Computed values

* tetragonal ordered Ta0.75Nb0.25 [P4/mmm]: r2SCAN electronic density of states at the Fermi level N(E_F) 1.31 per eV per atom
* monoclinic Y4NiTeSe2 [P2/m]: r2SCAN+rVV10 electronic density of states at the Fermi level N(E_F) 0.59 per eV per atom
* Hf2TiCu4Si4 [Immm]: r2SCAN electronic density of states at the Fermi level N(E_F) 0.44 per eV per atom
* CaLa5Mg6 [Cmmm]: r2SCAN electronic density of states at the Fermi level N(E_F) 1.00 per eV per atom